{"formula": "Rb2VCl4Br2", "sg": "I4/mmm", "case": "Cs substituting for Rb, 1 in 8", "xc": "DFT (r2SCAN)", "spin polarization near EF [%]": 98.26, "total spin magnetic moment of the cell [Bohr magnetons]": 4}
{"formula": "BaZnGa", "sg": "P6_3/mmc", "case": "substitutional strontium impurity at the barium site (SrBa), sublattice concentration 1/8", "xc": "DFT (LDA)", "remark": "doubtful: it includes the strain energy of another functional's geometry", "substitutional energy [eV]": -0.1}
{"formula": "Ca5Ge3O11", "sg": "P-1", "xc": "SCAN", "computed largest eigenvalue gap in the neighborhood of the Fermi level [eV]": 3.995, "computed energy gap between occupied and unoccupied states [eV]": 3.995}
{"formula": "YScN2 (110)", "sg": "I4_1/amd", "case": "13.3-Å-thick slab", "xc": "hybrid DFT (HSE06)", "computed lowest direct band-gap energy E_dir [eV]": 1.661}
{"formula": "marrite (AgPbAsS3)", "case": "(001) surface, 10.8-Å-thick slab", "xc": "hybrid DFT (HSE06)", "average nearest-neighbor distance ⟨dNN⟩ [Å]": 2.394, "film thickness (nucleus to nucleus) [Å]": 9.633, "minimum nearest-neighbour distance [Å]": 2.222}
{"formula": "Ba3MgO", "sg": "Pm-3m", "case": "Zn substituting for Mg, 1 in 8", "xc": "hybrid DFT (HSE06)", "remark": "doubtful: it includes the strain energy of another functional's geometry", "substitutional energy [eV]": 0.0}
{"formula": "SrAs2Se3S", "sg": "P1", "xc": "hybrid DFT (HSE06)", "V/N [Å³ per atom]": 29}
{"formula": "ilmenite-type ZnGeO3", "sg": "R-3", "case": "substitutional tin impurity at the zinc site (SnZn), sublattice concentration 1/8", "xc": "DFT (r2SCAN)", "substitutional energy [eV]": 3.1}
{"formula": "SrMg2H6 (11-20)", "sg": "P-31m", "case": "10.2-Å-thick slab", "xc": "LAK", "remark": "doubtful: the cells may differ in a second way, such as a distortion that only some of them made, so their differences needn't come from the stated change", "electron affinity (EA) [eV]": 2.2}
{"formula": "ordered BaAgAs0.5Sb0.5", "sg": "P-6m2", "case": "neutral vacancy on the arsenic sublattice (VAs), supercell of 24 atoms", "xc": "hybrid DFT (HSE06)", "remark": "doubtful", "total spin magnetic moment of the cell [Bohr magnetons]": 0.500, "largest on-site spin moment [Bohr magnetons]": 0.026}
{"formula": "LaAgCuGe2", "sg": "I-4m2", "case": "neutral interstitial lanthanum (La_i), 25-atom supercell, elemental reference states", "xc": "r2SCAN+SOC", "remark": "doubtful: it includes the strain energy of another functional's geometry", "E_f [eV]": 4.0}
{"formula": "TiWCr2N2", "sg": "P4mm", "case": "substitutional sulfur impurity at the nitrogen site (SN) (next to 1 Cr, 1 Ti and 4 W), sublattice concentration 1/8", "xc": "DFT (PBEsol)", "mean density of states in a window of roughly ±0.4 eV centred on EF [states/eV per atom]": 0.516}
{"formula": "D022 VPt3 (100)", "sg": "I4/mmm", "case": "7.7-Å-thick slab", "xc": "vdW-DF-cx", "mean density of states in a window of roughly ±0.2 eV centred on EF [states/eV per atom]": 1.095, "spin polarization near EF [%]": 17.23, "largest on-site spin moment [Bohr magnetons]": 1.125}
{"formula": "Sc4AsSe4 (001)", "sg": "I4/m", "case": "10.8-Å-thick slab", "xc": "BEEF-vdW", "mean density of states in a window of roughly ±0.2 eV centred on EF [states/eV per atom]": 0.317}
{"formula": "CdSbO2Cl (010)", "sg": "P2_1/m", "case": "10.0-Å-thick slab", "xc": "HISS+SOC", "E_vac − E_VBM [eV]": 6.8}
{"formula": "Ca5Pd2Ge", "sg": "Fmmm", "case": "neutral vacancy on the palladium sublattice (VPd) (site 2 of 2), 32-atom supercell, elemental reference states", "xc": "DFT (PBEsol)", "remark": "doubtful: a label or description may not fit the structure that was computed", "E_f [eV]": 1.7}
{"formula": "Zr2CrN3", "sg": "Immm", "case": "(010) surface, 9.0 Å film", "xc": "optPBE-vdW", "remark": "doubtful: it includes the strain energy of another functional's geometry", "surface energy σ [J/m^2]": 1.3}
{"formula": "monoclinic wolframite-type CuWO4 (001)", "case": "7.5-Å-thick slab", "xc": "hybrid DFT (HSE06)", "remark": "not the ground state", "E_vac − E_VBM [eV]": 9.1}
{"formula": "HfPt2Au (110)", "sg": "P4/mmm", "case": "12.2-Å-thick slab", "xc": "DFT (r2SCAN)", "mean density of states in a window of roughly ±0.2 eV centred on EF [states/eV per atom]": 0.327}
{"formula": "Sr2BiF2", "case": "(101) film, ~8 Å thick, indexed on the ordered crystal's axes, outermost F replaced by N", "xc": "DFT (r2SCAN)", "work function [eV]": 3.8}
{"formula": "Hf3TiTe8", "sg": "R-3m", "case": "sheet, 2 layers", "xc": "r2SCAN+D3(BJ)", "work function [eV]": 4.9}
{"formula": "BaMgAg2In", "sg": "I-4m2", "case": "Sr substituting for Ba, 1 in 5", "xc": "DFT (r2SCAN)", "substitutional energy [eV]": 0.0}
{"formula": "B4AsP3", "sg": "P-43m", "xc": "MGGAC", "orientationally averaged effective hole mass (harmonic average) [m0]": 0.276, "median ħω of optical transitions [eV]": 6.850}
{"formula": "ordered Mg0.2Hg0.8Se0.2Te0.8 (010)", "sg": "Imm2", "case": "4.6-Å-thick slab", "xc": "DFT (r2SCAN)", "surface energy σ [J/m^2]": 0.2}